DFT results

1. GaAlP2 in P3m1, Pb atom occupying an Al lattice site (site 3 of 4), 1 out of 16: DFT (LDA) (remark: doubtful: the moment doesn't fit the electron count, so bands are partly filled on this k-mesh) cell spin magnetic moment 0.556 μB, highest spin moment of any atom 0.097 μB
2. Mg2TiO4 (magnesium orthotitanate) in P4122, Bi atom occupying a Ti lattice site, 1 out of 4: AM05 (remark: doubtful) cell spin magnetic moment 0.008 μB, highest spin moment of any atom 0.001 μB